DFT results

RaH2Cl4 (Fddd) by r2SCAN+rVV10 → electron effective mass me* along the b direction 0.37 m₀, effective electron mass in the a direction 0.43 m₀, me*[001] 0.93 m₀
ThTlF₅ (P2₁/c, monoclinic) by r2SCAN meta-GGA → electron effective mass me* along the b direction 0.86 m₀, electron effective mass along a direction 5° from [001] 6.7 m₀, electron effective mass at 5° from the normal to the bc plane 19 m₀
PdKPS₄ (I4/mcm, tetragonal) by r2SCAN+rVV10 → me* (∥ ab) 0.91 m₀, me*[001] 0.40 m₀
C₂₆H₃₈N₆Ni (C2/m, monoclinic) by r2SCAN+rVV10 → electron effective mass along a direction 2° from [001] 5.4 m₀, electron effective mass me* along the b direction 32 m₀, electron effective mass at 2° from the normal to the bc plane 41 m₀
Li₄PTe (P1̄, triclinic) by r2SCAN meta-GGA → effective electron mass in the a direction 0.088 m₀, electron effective mass along a direction 18° from [001] 6.1 m₀, electron effective mass at 6° from the normal to the ac plane 15 m₀
SnCeCsSe₃ (P2₁/m, monoclinic) by r2SCAN+rVV10 → electron effective mass me* along the b direction 0.18 m₀, effective electron mass in the a direction 1.4 m₀, electron effective mass perpendicular to the ab plane 3.4 m₀
TcK₂I₄Cl₂ (C2/m, monoclinic) by r2SCAN+rVV10 → electron effective mass me* along the b direction 3.6 m₀, me*[001] 5.5 m₀
C9H10N2S2 (P-1) by r2SCAN+rVV10 → effective mass of electrons at an angle of 8° to [011̄] 1.6 m₀, electron effective mass at 6° from the a axis 4.4 m₀, effective mass of electrons at an angle of 9° to [11̄1̄] 16 m₀
CeUH2Br4 (P-6m2) by r2SCAN+rVV10 → me* (∥ ab) 26 m₀
Cd(C₄H₃N₂Cl)₂(SCN)₂ (P1̄, triclinic) by r2SCAN+rVV10 → electron effective mass at 14° from the a axis 1.4 m₀, electron effective mass at 16° from the normal to the ac plane 5.2 m₀, me* (4° from c*) 46 m₀
Ni₃Na₃AsO₈ (P1̄, triclinic) by r2SCAN+U → electron effective mass at 17° from the a axis 1.6 m₀, effective mass of electrons at an angle of 14° to [110] 2.4 m₀, me* (3° from c*) 6.3 m₀
La₂Si₃O₉ (P6₃/m, hexagonal) by r2SCAN meta-GGA → me* (∥ ab) 6.8 m₀, me*[001] 2.2 m₀
GeN2I2 (C2/m) by r2SCAN+rVV10 → electron effective mass me* along the b direction 0.26 m₀, effective electron mass in the a direction 0.27 m₀, electron effective mass perpendicular to the ab plane 34 m₀
RuCuCa₂O₆ (P2₁/c, monoclinic) by r2SCAN meta-GGA → electron effective mass at 5° from the a axis 2.2 m₀, electron effective mass me* along the b direction 2.8 m₀, me* (5° from c*) 7.6 m₀
CrGaCl₂F (P4/mmm, tetragonal) by r2SCAN+U → me* (∥ ab) 0.41 m₀, me*[001] 0.25 m₀
orthorhombic perovskite FeNaF₃ by r2SCAN+U → electron effective mass me* along the b direction 0.54 m₀, me*[001] 0.55 m₀, effective electron mass in the a direction 0.58 m₀
LuCuO3 (Pnma) by r2SCAN meta-GGA → electron effective mass me* along the b direction 0.96 m₀, me*[001] 1.4 m₀, effective electron mass in the a direction 3.1 m₀
Li₂Rb₂TeSe (P4mm, tetragonal) by r2SCAN+rVV10 → me* (∥ ab) 0.32 m₀, me*[001] 0.25 m₀
ZnCdSi₂P₄ (I4̄, tetragonal) by r2SCAN meta-GGA → me* (∥ ab) 0.34 m₀, me*[001] 0.95 m₀
MgTi2O5 (P21) by r2SCAN meta-GGA → me* (20° from c*) 1.1 m₀, electron effective mass me* along the b direction 7.3 m₀, electron effective mass at 20° from the a axis 28 m₀
PbBi2MgO6 (R3) by r2SCAN meta-GGA → me* (∥ ab) 4.6 m₀, me*[001] 1.9 m₀
In₄CdAs₄Se (R3m, rhombohedral) by r2SCAN+rVV10 → me* (∥ ab) 0.023 m₀, me*[001] 0.034 m₀
Cu₂BaF₈ (I4̄, tetragonal) by r2SCAN meta-GGA → me* (∥ ab) 15 m₀
Rb3Mg2SnBr9 (P-3m1) by r2SCAN+rVV10 → me* (∥ ab) 0.31 m₀, me*[001] 0.45 m₀
C₁₂H₁₂O₃S (P1̄, triclinic) by r2SCAN+rVV10 → effective mass of electrons at an angle of 6° to [101̄] 2.4 m₀, effective electron mass along a direction 11° from [010] 4.9 m₀, effective mass of electrons at an angle of 25° to [101] 34 m₀
PdK₂Br₄ (P4/mmm, tetragonal) by r2SCAN+rVV10 → me* (∥ ab) 0.55 m₀, me*[001] 6.0 m₀
InCa₂O₃F (P4/nmm, tetragonal) by r2SCAN meta-GGA → me* (∥ ab) 0.35 m₀, me*[001] 0.63 m₀
NpIn₂Cl₈ (C2/m, monoclinic) by r2SCAN+rVV10 → electron effective mass along a direction 7° from [001] 18 m₀
ordered Ba₀.₅Sr₀.₅O (R3̄m, rhombohedral) by r2SCAN meta-GGA → me* (∥ ab) 0.51 m₀, me*[001] 0.56 m₀
DyAl₃B₄O₁₂ (R32, rhombohedral) by r2SCAN meta-GGA → me* (∥ ab) 6.7 m₀, me*[001] 1.4 m₀
TiLi₄F₇ (Imm2, orthorhombic) by r2SCAN+U → effective electron mass in the a direction 24 m₀, electron effective mass me* along the b direction 40 m₀
K₅AtO₆ (C2/m, monoclinic) by r2SCAN meta-GGA → me* (12° from c*) 0.69 m₀, electron effective mass me* along the b direction 0.86 m₀, electron effective mass at 12° from the a axis 0.88 m₀